- Pb2MgF6 (space group Fmmm, #69): HSE06 hybrid DFT atomic volume 13.7 Å3/atom
- In5GaN6 (space group R3, #146), neutral In-site vacancy (site 1 of 3), 24 atoms/cell: r2SCAN meta-GGA calculated gap between the highest occupied and lowest unoccupied levels 0.172 eV
- Cu2ZnGeTe4 (space group I-4): r2SCAN meta-GGA calculated largest gap near EF 0.325 eV, calculated gap between the highest occupied and lowest unoccupied levels 0.043 eV
- Te2As2S (space group P-1), sheet, 2 layers: HSE06+D3(BJ) calculated VBM–CBM gap 0.58 eV
- Sr2Au4ZnSi3 (space group C222, #21), Si-site Al (5-fold site), site fraction 1/9: r²SCAN+SOC (remark: doubtful: it includes the strain energy of another functional's geometry) substitution energy -0.40 eV
- RuTlTeO6 (space group P312, #149), neutral native Ru interstitial, 27 atoms/cell: DFT (PBEsol) max. displacement of host atoms 0.383 Å
- CdSbTe2Cl (space group C2/m): HISS calculated VBM–CBM gap 1.66 eV
- Ba4PtAg2 (110) (space group C2/m, #12), t_film = 4.5 Å: SG4 E_vac − EF 2.17 eV
- europium(II) iodide (EuI2) (space group Pnma, #62): HSE06 hybrid DFT net magnetization 2.33 μ_B/atom
- RbNbCl6 (11-20) (space group R-3m, #166), t_film = 14.4 Å: r2SCAN meta-GGA valence band maximum below the vacuum level 7.66 eV
- PtAg5 (10-10) (space group P-62m, #189), t_film = 8.5 Å: HSE06 hybrid DFT mean density of states in a window of roughly ±0.2 eV centred on EF 0.235 states/eV per atom
- TiNb3Co4Si4 (space group Pm, #6): MACE-MPA-0 (machine-learned potential) bulk modulus K 150 GPa